Simulation summary

[r2SCAN] interstitial H near the interfaces of SiO2 on 4H-SiC(0001) and (000-1), 1.0 Å into the 4H-SiC from interface 1, the Si face, (0001), of 4H-SiC against SiO2, bonded to 1 C + 1 Si at charge +1, bonded to 3 Si at charge -1 (remark: one site in one model; a metastable level in HSE06; the same calculation in HSE06 missed its lab check): +1/0 CTL referenced to the 4H-SiC VBM = 2.04 eV